Computed values

PBEsol run on α-Ga finished: longest Ga bond length in the first coordination shell = 2.759 Å